Experimentally, Nb (bcc, Im-3m) has a work function of 4.02 eV (single crystal, (001) face). We ran r²SCAN on Nb (001) [No. 66] (7.2 Å film) and found that its work function φ is 4.7 eV. When Ag2AuIn (100) [No. 119] (8.3 Å film) is calculated with rVV10 (remark: doubtful), the work function φ is 4.5 eV. We ran DFT-LDA on Nb7Rh6 (10-11) [No. 166] (8.9 Å film) and found that its work function φ is 4.1 eV. When Au8CuIn2 (001) [No. 71] (17.7 Å film) is calculated with GGA-PBEsol, the work function φ is 4.7 eV. When a (001) film of Mo4Ta3 (about 11 Å thick ({100} on the underlying cubic axes), with W for the outermost Mo) is calculated with r²SCAN, the work function φ is 4.2 eV. When the (11-20) surface of MgYNi2Si2 [P-3m1] (6.0 Å film) is calculated with r²SCAN, the work function φ is 4.1 eV. When the (100) surface of CaPdBN [P4/nmm] (5.6 Å film) is calculated with r²SCAN (remark: doubtful), the work function φ is 3.3 eV. We ran DFT-LDA on AlTi (0001) [No. 166] (9.1 Å film) and found that its work function φ is 4.5 eV. When HfNbTa (11-20) [No. 156] (9.4 Å film) is calculated with HSE, the work function φ is 4.6 eV. We ran HSE on La2NiY (100) [No. 62] (10.4 Å film) and found that its work function φ is 2.9 eV. When Ge2LaNiRu (100) [No. 119] (6.1 Å film) is calculated with HISS, the work function φ is 3.8 eV. We ran HISS on V3W5 (110) [No. 123] (10.9 Å film) and found that its work function φ is 5.1 eV. We ran HSE on Ga6Mn5 (001) [No. 71] (11.8 Å film) and found that its work function φ is 4.3 eV. When a (001) film of Ir2Mo (about 11 Å thick ({0001} on the underlying hexagonal axes)) is calculated with r²SCAN, the work function φ is 5.0 eV. When MgScY2 (110) [No. 123] (5.0 Å film) is calculated with GGA-PBEsol, the work function φ is 3.0 eV. When Ga2MgY2 (100) [No. 127] (14.6 Å film) is calculated with DFT-LDA, the work function φ is 3.4 eV. We ran r²SCAN on CuPt2 (0001) [No. 194] (19.7 Å film) and found that its work function φ is 5.7 eV. We ran GGA-PBEsol on Ge substituting for Al in a sheet of MgAl2Se4 (1 in 8) (remark: doubtful) and found that its work function φ is 4.5 eV. We ran HSE12s on CoCu4Pt (10-10) [No. 164] (6.7 Å film) and found that its work function φ is 4.5 eV. When Mo4TaW (100) [No. 65] (8.9 Å film) is calculated with MS-PBEl, the work function φ is 4.5 eV. When In5NiRh4 (110) [No. 123] (4.4 Å film) is calculated with HSEsol, the work function φ is 4.5 eV. When a sheet of NiS6Ta2 [No. 12] (2 layers) is calculated with r²SCAN+D3(BJ) (remark: doubtful), the work function φ is 5.7 eV. When the (010) surface of Ca5LaN4 [C2/m] (7.2 Å film) is calculated with r²SCAN+SOC, the work function φ is 2.3 eV. When Ga4NiTi5 (110) [No. 123] (7.8 Å film) is calculated with DFT-LDA, the work function φ is 4.2 eV. We ran r²SCAN on a (110) film of Ir2MgSc3 (about 9 Å thick (on the ordered crystal's own axes), with Ni for the outermost Ir) and found that its work function φ is 3.5 eV. We ran r²SCAN+SOC on BiCa (10-10) [No. 194] (16.8 Å film) (remark: doubtful) and found that its work function φ is 2.6 eV. When Ca3N6YZr2 (010) [No. 12] (15.1 Å film) is calculated with MVS, the work function φ is 3.9 eV. We ran r²SCAN on CuMg2Y2 (110) [No. 72] (11.5 Å film) and found that its work function φ is 3.4 eV. When α-IrLi2O3 (010) (4.2 Å film) is calculated with HSE (remark: doubtful: this k-mesh is coarse for a metal), the work function φ is 4.6 eV. We ran HSE on Au3InSn3 (10-11) [No. 148] (13.1 Å film) and found that its work function φ is 4.4 eV. We ran r²SCAN on MgZn2-type KNa2 (10-10) (19.0 Å film) and found that its work function φ is 2.4 eV. When a sheet of HfS2Te2Zr is calculated with GGA-PBEsol (remark: doubtful), the work function φ is 5.1 eV.